Simulation summary

With rVV10, we obtain for AuGaS$_{2}$ [I$\bar{4}$2d, No. 122] (remark: doubtful: it includes the strain energy of another functional's geometry) a ΔH$_{f}$ of -0.43 eV atom⁻¹.

Calculations on Al$_{2}$LaPt$_{2}$ [P4/mmm, No. 123] with vdW-DF3-opt2 yield a ΔH$_{f}$ of -1.03 eV atom⁻¹.

With DFT (PBEsol), we obtain for BiLiOSr$_{2}$ [P4/mmm, No. 123] a ΔH$_{f}$ of -1.60 eV atom⁻¹.

With DFT (r2SCAN), we obtain for Ag$_{2}$CdSSeSnTe$_{2}$ [Cm, No. 8] a ΔH$_{f}$ of -0.33 eV atom⁻¹.

With PET-MAD-S 1.6 (machine-learned potential), we obtain for ordered MgS$_{0.5}$Te$_{0.5}$ [R3m, No. 160] a ΔH$_{f}$ of -1.32 eV atom⁻¹.

Calculations on MgNi2Al [P4/mmm] with r2SCAN+rVV10 yield a ΔH$_{f}$ of -0.40 eV atom⁻¹.

Calculations on MgPt$_{2}$W [P4/mmm, No. 123] with DFT-LDA yield a ΔH$_{f}$ of -0.54 eV atom⁻¹.

Calculations on AlCaZn$_{3}$ [I4mm, No. 107] with optB88-vdW yield a ΔH$_{f}$ of -0.28 eV atom⁻¹.

Calculations on BaCa$_{2}$Y [P4/mmm, No. 123] with rMS-RPBEl (remark: doubtful: it includes the strain energy of another functional's geometry) yield a ΔH$_{f}$ of 0.13 eV atom⁻¹.

Calculations on Be$_{3}$HgSe$_{4}$ [P$\bar{4}$3m, No. 215] with r2SCAN-L yield a ΔH$_{f}$ of -0.61 eV atom⁻¹.

With r2SCAN+SOC, we obtain for FH$_{2}$Na$_{3}$ [Immm, No. 71] a ΔH$_{f}$ of -1.17 eV atom⁻¹.

With DFT (PBEsol), we obtain for ordered NdNiGe$_{0.5}$Si$_{0.5}$ [P$\bar{6}$m2, No. 187] a ΔH$_{f}$ of -0.69 eV atom⁻¹.

With SG4, we obtain for MgSc$_{2}$Sn [P4/mmm, No. 123] a ΔH$_{f}$ of -0.49 eV atom⁻¹.

Calculations on H$_{2}$Lu$_{2}$SeTe [P$\bar{6}$m2, No. 187] (superlattice period 2 + 2) with DFT-LDA yield a ΔH$_{f}$ of -1.33 eV atom⁻¹.

With DFT (r2SCAN), we obtain for As$_{2}$BaO$_{8}$Zr [P$\bar{3}$, No. 147] a ΔH$_{f}$ of -2.38 eV atom⁻¹.

With AM05, we obtain for B$_{2}$CrMn [Amm2, No. 38] (remark: doubtful: it includes the strain energy of another functional's geometry) a ΔH$_{f}$ of -0.54 eV atom⁻¹.